Calculated properties

Ag1 Ge1 Li1 O3 [P212121, No. 19] was studied in r2SCAN+D3(BJ) (remark: doubtful: the cell and its end members may not have kept one structure), where its energy relative to the composition-weighted average of Ag2GeO3 and Li2GeO3 in their P212121 forms equals -13.23 meV atom⁻¹.